Task: estimate the r2SCAN+rVV10 result for zinc blende Al0.67Sc0.33N with Si on 4.17% of the cation sites and C on 4.17% of the anion sites (stress-free, one quasi-random Al30Sc16Si2C2N46 cell).
Answer: Bader charge of Al (average) 2.48 e, Bader charge of Sc (average) 1.87 e, Bader charge of Si (average) 3.04 e, Bader charge of N (average) -2.27 e and Bader charge of C (average) -2.98 e

Task: estimate the r2SCAN+rVV10 result for rock salt AlN with In on 4.17% of the cation sites and La on 4.17% of the cation sites (stress-free, one quasi-random Al44In2La2N48 cell).
Answer: Bader charge of Al (average) 2.53 e, Bader charge of La (average) 1.77 e, Bader charge of In (average) 1.72 e and Bader charge of N (average) -2.46 e

Q: What does r2SCAN+rVV10 give for layered hexagonal AlN co-doped with 4.17 cat% Be and 4.17 cat% Zr, held flat (0 GPa, Al₄₄Be₂Zr₂N₄₈ quasirandom supercell, single configuration)?
A: The Bader charge of Al (average) is 2.53 e, the Bader charge of Be (average) is 1.75 e, the Bader charge of Zr (average) is 2.32 e and the Bader charge of N (average) is -2.48 e.